Q: What does scalar-relativistic r²SCAN give for a neutral Zr atom interacting with a neutral Cd atom in vacuum (lowest electronic state found)?
A: The highest occupied one-electron energy level at an internuclear separation of 1.3 Å is -3.82 eV, the highest occupied one-electron energy level at an internuclear separation of 1.4 Å is -3.63 eV, the highest occupied one-electron energy level at an internuclear separation of 1.5 Å is -3.37 eV, the highest occupied one-electron energy level at an internuclear separation of 1.6 Å is -3.98 eV, the highest occupied one-electron energy level at an internuclear separation of 1.8 Å is -3.90 eV and the highest occupied one-electron energy level at an internuclear separation of 2 Å is -3.87 eV.

Task: estimate the scalar-relativistic r²SCAN result for a neutral Mn atom interacting with a neutral In atom in vacuum (lowest electronic state found).
Answer: highest occupied one-electron energy level at an internuclear separation of 1.3 Å -4.38 eV, highest occupied one-electron energy level at an internuclear separation of 1.4 Å -4.11 eV, highest occupied one-electron energy level at an internuclear separation of 1.5 Å -4.22 eV, highest occupied one-electron energy level at an internuclear separation of 1.6 Å -4.33 eV, highest occupied one-electron energy level at an internuclear separation of 1.8 Å -4.31 eV and highest occupied one-electron energy level at an internuclear separation of 2 Å -4.03 eV

Q: What does scalar-relativistic r²SCAN give for a neutral Ti atom interacting with a neutral Ge atom in vacuum (lowest electronic state found)?
A: The highest occupied one-electron energy level at an internuclear separation of 1.2 Å is -3.69 eV, the highest occupied one-electron energy level at an internuclear separation of 1.3 Å is -3.75 eV, the highest occupied one-electron energy level at an internuclear separation of 1.4 Å is -3.75 eV, the highest occupied one-electron energy level at an internuclear separation of 1.5 Å is -3.54 eV, the highest occupied one-electron energy level at an internuclear separation of 1.6 Å is -4.05 eV and the highest occupied one-electron energy level at an internuclear separation of 1.8 Å is -4.20 eV.

Task: estimate the scalar-relativistic r²SCAN result for a neutral Sn atom interacting with a neutral Tl atom in vacuum (lowest electronic state found).
Answer: highest occupied one-electron energy level at an internuclear separation of 0.9 Å -1.61 eV, highest occupied one-electron energy level at an internuclear separation of 1 Å -2.81 eV, highest occupied one-electron energy level at an internuclear separation of 1.1 Å -5.97 eV, highest occupied one-electron energy level at an internuclear separation of 1.2 Å -6.04 eV, highest occupied one-electron energy level at an internuclear separation of 1.3 Å -5.71 eV and highest occupied one-electron energy level at an internuclear separation of 1.4 Å -5.38 eV

Task: estimate the scalar-relativistic r²SCAN result for a neutral Fe atom interacting with a neutral Sr atom in vacuum (lowest electronic state found).
Answer: highest occupied one-electron energy level at an internuclear separation of 2 Å -2.62 eV, highest occupied one-electron energy level at an internuclear separation of 2.2 Å -2.18 eV and highest occupied one-electron energy level at an internuclear separation of 2.4 Å -3.12 eV

Q: What does scalar-relativistic r²SCAN give for an isolated pair of neutral Si and Mo atoms (lowest electronic state found)?
A: The highest occupied one-electron energy level at an internuclear separation of 0.5 Å is -5.03 eV, the highest occupied one-electron energy level at an internuclear separation of 0.6 Å is -4.57 eV, the highest occupied one-electron energy level at an internuclear separation of 0.7 Å is -4.48 eV, the highest occupied one-electron energy level at an internuclear separation of 0.8 Å is -4.79 eV, the highest occupied one-electron energy level at an internuclear separation of 0.9 Å is -4.54 eV and the highest occupied one-electron energy level at an internuclear separation of 1 Å is -3.50 eV.

Task: estimate the scalar-relativistic r²SCAN result for a neutral Kr atom interacting with a neutral Ru atom in vacuum (lowest electronic state found).
Answer: highest occupied one-electron energy level at an internuclear separation of 0.3 Å -4.71 eV, highest occupied one-electron energy level at an internuclear separation of 0.4 Å -1.07 eV, highest occupied one-electron energy level at an internuclear separation of 0.45 Å -5.74 eV, highest occupied one-electron energy level at an internuclear separation of 0.5 Å -6.59 eV, highest occupied one-electron energy level at an internuclear separation of 0.6 Å -5.89 eV and highest occupied one-electron energy level at an internuclear separation of 0.7 Å -6.12 eV

Task: estimate the scalar-relativistic r²SCAN result for a neutral Zn atom interacting with a neutral Ga atom in vacuum (lowest electronic state found).
Answer: highest occupied one-electron energy level at an internuclear separation of 2 Å -4.01 eV, highest occupied one-electron energy level at an internuclear separation of 2.2 Å -3.81 eV and highest occupied one-electron energy level at an internuclear separation of 2.4 Å -3.64 eV

Q: What does scalar-relativistic r²SCAN give for a neutral Ga atom interacting with a neutral Kr atom in vacuum (lowest electronic state found)?
A: The highest occupied one-electron energy level at an internuclear separation of 1.2 Å is -2.37 eV, the highest occupied one-electron energy level at an internuclear separation of 1.3 Å is -2.41 eV, the highest occupied one-electron energy level at an internuclear separation of 1.4 Å is -2.45 eV, the highest occupied one-electron energy level at an internuclear separation of 1.5 Å is -2.48 eV, the highest occupied one-electron energy level at an internuclear separation of 1.6 Å is -2.51 eV and the highest occupied one-electron energy level at an internuclear separation of 1.8 Å is -2.58 eV.

Task: estimate the scalar-relativistic r²SCAN result for a neutral Sn atom interacting with a neutral Au atom in vacuum (lowest electronic state found).
Answer: highest occupied one-electron energy level at an internuclear separation of 0.9 Å -5.71 eV, highest occupied one-electron energy level at an internuclear separation of 1 Å -6.01 eV, highest occupied one-electron energy level at an internuclear separation of 1.1 Å -5.39 eV, highest occupied one-electron energy level at an internuclear separation of 1.2 Å -4.52 eV, highest occupied one-electron energy level at an internuclear separation of 1.3 Å -5.29 eV and highest occupied one-electron energy level at an internuclear separation of 1.4 Å -4.95 eV

Task: estimate the scalar-relativistic r²SCAN result for a neutral He atom interacting with a neutral Se atom in vacuum (lowest electronic state found).
Answer: highest occupied one-electron energy level at an internuclear separation of 1.3 Å -6.46 eV, highest occupied one-electron energy level at an internuclear separation of 1.4 Å -6.39 eV, highest occupied one-electron energy level at an internuclear separation of 1.5 Å -6.35 eV, highest occupied one-electron energy level at an internuclear separation of 1.6 Å -6.33 eV, highest occupied one-electron energy level at an internuclear separation of 1.8 Å -5.85 eV and highest occupied one-electron energy level at an internuclear separation of 2 Å -5.86 eV

Task: estimate the scalar-relativistic r²SCAN result for a neutral Mn atom interacting with a neutral Ga atom in vacuum (lowest electronic state found).
Answer: highest occupied one-electron energy level at an internuclear separation of 0.25 Å -6.40 eV, highest occupied one-electron energy level at an internuclear separation of 0.3 Å -5.43 eV, highest occupied one-electron energy level at an internuclear separation of 0.35 Å -5.52 eV, highest occupied one-electron energy level at an internuclear separation of 0.4 Å -4.50 eV, highest occupied one-electron energy level at an internuclear separation of 0.45 Å -5.41 eV and highest occupied one-electron energy level at an internuclear separation of 0.5 Å -5.13 eV

Q: What does scalar-relativistic r²SCAN give for a neutral Cr atom interacting with a neutral As atom in vacuum (lowest electronic state found)?
A: The highest occupied one-electron energy level at an internuclear separation of 0.25 Å is -3.47 eV, the highest occupied one-electron energy level at an internuclear separation of 0.3 Å is -3.02 eV, the highest occupied one-electron energy level at an internuclear separation of 0.35 Å is -3.13 eV, the highest occupied one-electron energy level at an internuclear separation of 0.4 Å is -4.54 eV, the highest occupied one-electron energy level at an internuclear separation of 0.45 Å is -4.63 eV and the highest occupied one-electron energy level at an internuclear separation of 0.5 Å is -4.57 eV.

Task: estimate the scalar-relativistic r²SCAN result for a neutral As atom interacting with a neutral Sb atom in vacuum (lowest electronic state found).
Answer: highest occupied one-electron energy level at an internuclear separation of 0.7 Å -2.35 eV, highest occupied one-electron energy level at an internuclear separation of 0.8 Å -2.42 eV, highest occupied one-electron energy level at an internuclear separation of 0.9 Å -2.74 eV, highest occupied one-electron energy level at an internuclear separation of 1 Å -3.17 eV, highest occupied one-electron energy level at an internuclear separation of 1.1 Å -3.60 eV and highest occupied one-electron energy level at an internuclear separation of 1.2 Å -4.03 eV

Q: What does scalar-relativistic r²SCAN give for a neutral Cr atom interacting with a neutral Sr atom in vacuum (lowest electronic state found)?
A: The highest occupied one-electron energy level at an internuclear separation of 0.6 Å is -5.33 eV, the highest occupied one-electron energy level at an internuclear separation of 0.7 Å is -4.66 eV, the highest occupied one-electron energy level at an internuclear separation of 0.8 Å is -5.47 eV, the highest occupied one-electron energy level at an internuclear separation of 0.9 Å is -5.52 eV, the highest occupied one-electron energy level at an internuclear separation of 1 Å is -4.55 eV and the highest occupied one-electron energy level at an internuclear separation of 1.1 Å is -3.88 eV.

Task: estimate the scalar-relativistic r²SCAN result for a neutral Ga atom interacting with a neutral Tc atom in vacuum (lowest electronic state found).
Answer: highest occupied one-electron energy level at an internuclear separation of 0.7 Å -4.87 eV, highest occupied one-electron energy level at an internuclear separation of 0.8 Å -4.94 eV, highest occupied one-electron energy level at an internuclear separation of 0.9 Å -5.06 eV, highest occupied one-electron energy level at an internuclear separation of 1 Å -5.19 eV, highest occupied one-electron energy level at an internuclear separation of 1.1 Å -4.53 eV and highest occupied one-electron energy level at an internuclear separation of 1.2 Å -3.97 eV

Q: What does scalar-relativistic r²SCAN give for a single gas-phase pair of neutral As atoms (lowest electronic state found)?
A: The highest occupied one-electron energy level at an internuclear separation of 2 Å is -7.00 eV.

Q: What does scalar-relativistic r²SCAN give for a neutral Zr atom interacting with a neutral Lu atom in vacuum (lowest electronic state found)?
A: The highest occupied one-electron energy level at an internuclear separation of 1.4 Å is -2.71 eV, the highest occupied one-electron energy level at an internuclear separation of 1.5 Å is -2.73 eV, the highest occupied one-electron energy level at an internuclear separation of 1.6 Å is -2.75 eV, the highest occupied one-electron energy level at an internuclear separation of 1.8 Å is -2.68 eV, the highest occupied one-electron energy level at an internuclear separation of 2 Å is -3.01 eV and the highest occupied one-electron energy level at an internuclear separation of 2.2 Å is -3.03 eV.

Task: estimate the scalar-relativistic r²SCAN result for a neutral O atom interacting with a neutral W atom in vacuum (lowest electronic state found).
Answer: highest occupied one-electron energy level at an internuclear separation of 1.1 Å -4.55 eV, highest occupied one-electron energy level at an internuclear separation of 1.2 Å -4.83 eV, highest occupied one-electron energy level at an internuclear separation of 1.3 Å -5.07 eV, highest occupied one-electron energy level at an internuclear separation of 1.4 Å -5.28 eV and highest occupied one-electron energy level at an internuclear separation of 1.5 Å -5.46 eV

Task: estimate the scalar-relativistic r²SCAN result for a neutral S atom interacting with a neutral Cr atom in vacuum (lowest electronic state found).
Answer: highest occupied one-electron energy level at an internuclear separation of 0.2 Å -5.81 eV, highest occupied one-electron energy level at an internuclear separation of 0.25 Å -5.10 eV, highest occupied one-electron energy level at an internuclear separation of 0.3 Å -4.94 eV, highest occupied one-electron energy level at an internuclear separation of 0.35 Å -4.95 eV, highest occupied one-electron energy level at an internuclear separation of 0.4 Å -3.61 eV and highest occupied one-electron energy level at an internuclear separation of 0.45 Å -3.46 eV

Q: What does scalar-relativistic r²SCAN give for a neutral Ge atom interacting with a neutral As atom in vacuum (lowest electronic state found)?
A: The highest occupied one-electron energy level at an internuclear separation of 0.6 Å is -2.11 eV, the highest occupied one-electron energy level at an internuclear separation of 0.7 Å is -2.19 eV, the highest occupied one-electron energy level at an internuclear separation of 0.8 Å is -2.33 eV, the highest occupied one-electron energy level at an internuclear separation of 0.9 Å is -2.77 eV, the highest occupied one-electron energy level at an internuclear separation of 1 Å is -3.33 eV and the highest occupied one-electron energy level at an internuclear separation of 1.1 Å is -3.91 eV.

Task: estimate the scalar-relativistic r²SCAN result for an isolated pair of neutral He and Ge atoms (lowest electronic state found).
Answer: highest occupied one-electron energy level at an internuclear separation of 0.3 Å -6.63 eV, highest occupied one-electron energy level at an internuclear separation of 0.35 Å -6.63 eV, highest occupied one-electron energy level at an internuclear separation of 0.4 Å -6.65 eV, highest occupied one-electron energy level at an internuclear separation of 0.45 Å -6.70 eV, highest occupied one-electron energy level at an internuclear separation of 0.5 Å -6.61 eV and highest occupied one-electron energy level at an internuclear separation of 0.6 Å -6.18 eV

Q: What does scalar-relativistic r²SCAN give for a neutral Sn atom interacting with a neutral Sb atom in vacuum (lowest electronic state found)?
A: The highest occupied one-electron energy level at an internuclear separation of 2.4 Å is -5.47 eV.

Task: estimate the scalar-relativistic r²SCAN result for an isolated pair of neutral Co atoms (lowest electronic state found).
Answer: highest occupied one-electron energy level at an internuclear separation of 1.2 Å -2.83 eV, highest occupied one-electron energy level at an internuclear separation of 1.3 Å -2.97 eV, highest occupied one-electron energy level at an internuclear separation of 1.4 Å -3.76 eV, highest occupied one-electron energy level at an internuclear separation of 1.5 Å -3.40 eV, highest occupied one-electron energy level at an internuclear separation of 1.6 Å -3.18 eV and highest occupied one-electron energy level at an internuclear separation of 1.8 Å -4.25 eV